compound	system	theory	remark	surface stress along the cell's 5.33 Å edge (positive if tensile) [N/m]	surface stress perpendicular to the cell's 5.33 Å edge (positive if tensile) [N/m]	magnitude of the shear surface stress along the cell's 5.33 Å edge [N/m]
a free-standing (11-20) film of 3 cation layers cut from α (corundum, R-3c) Ga2O3	indexed on a 5.0 × 5.0 × 13.4 Å cell, bare	r²SCAN+rVV10	not checked against measurements; it may have no barrier to the lower form; only metastable	0.76	2.95	1.58